According to DFT (PBEsol), Co2HfSi2 (I4/mmm) has a bulk modulus K of 207 GPa.
At the PET-OMAD-S (machine-learned potential) level, TiAl (P-3m1) shows a bulk modulus K of 91 GPa. Measurements on TiAl (γ, P4/mmm) find a bulk modulus of 111 GPa.
According to DFT (PBEsol), zincblende BrCu (at 1 GPa) has a bulk modulus K of 60 GPa. When BrCu (zincblende, F-43m) at ambient pressure is measured, the bulk modulus is 39 GPa.
At the DFT (PBE) level, 2H-SeZn shows a bulk modulus K of 57 GPa. As measured, SeZn (zincblende, F-43m) has a bulk modulus of 62 GPa (ultrasonic).